Computed values

## ordered Mg0.4Zn0.6Se (I-4m2), anion: Se
r2SCAN+rVV10 results
hydrolysis energy (forming H2Se): -0.46 eV per H₂O